Calculated properties

## La-Zn-Pb compound La5ZnPb3 (P63/mcm), (0001)-oriented surface
r²SCAN results
surface energy γ: 0.8 J/m²

## MnO8P2SrZn (P-1)
r2SCAN+U results
net magnetic moment μ: 0.0 μB/atom

## Sc6Al2N (scandium aluminum nitride) (Fm-3m), (111)-oriented surface
r²SCAN results
WF: 3.8 eV

## Sr4SnN4 (P-1)
r²SCAN results
bulk modulus B: 74 GPa

## MgPt5P (magnesium platinum phosphide) (P4/mmm)
r2SCAN, quasi-harmonic to first order results
r²SCAN orientation-averaged coefficient of linear thermal expansion at room temperature: 9.7 ppm/K
average linear thermal expansion coefficient from 300 to 1000 K calculated with r2SCAN: 10.1 ppm/K
thermodynamic Gruneisen parameter γ_th at room temperature from the r2SCAN meta-GGA: 2.40
α_V B_T (300 K, r²SCAN): 6.19 MPa/K

## CuCdAlS3 (copper cadmium aluminum sulfide) (Cm)
TASK results
TASK-calculated energy separation between the lowest direct gap and the fundamental gap: 0.00 eV

## Cs3S3Sb(210) surface (P213)
r2SCAN+rVV10 results
remark: perhaps lowered by a distortion
surface energy γ: 0.3 J/m²

## Ta2V2C3 (tantalum vanadium carbide) (C2/m), (001)-oriented surface
r²SCAN results
surface energy γ: 2.4 J/m²

## anti-K2NiF4-type As2Ca4O
r²SCAN results
bulk modulus B: 62 GPa

## Mg2HgZnS4 (I-42m)
r²SCAN results
atomic volume: 23 Å^3/atom

## CaFeO6Si2 (C2/c)
r²SCAN results
D_calc: 3.67 g/cm³
energy relative to the most stable decomposition products: 29 meV/atom
energy of cohesion: 6.12 eV atom⁻¹
expt.: density = 3.56 g/cm³ (hedenbergite, monoclinic)

## zircon-type lutetium phosphate (I41/amd)
r²SCAN results
D_calc: 6.49 g/cm³
energy relative to the most stable decomposition products: -180 meV/atom
energy of cohesion: 6.41 eV atom⁻¹
expt.: density = 6.53 g/cm³

## L12 Rh3Ta
r2SCAN, Reuss's bound at 300 K results
r2SCAN Reuss-averaged bulk modulus at room temperature: 276.7 GPa

## CsRh4Sb12 (cesium rhodium antimonide) (Im-3), (301)-oriented surface
r²SCAN results
surface energy γ: 0.9 J/m²

## La3GaSe6 (lanthanum gallium selenide) (Cmc21)
HSE results
ΔH_f: -1.9 eV atom⁻¹

## V-Ru compound V8Ru (R-3)
r²SCAN results
calculated VBM–CBM gap: 0.0 eV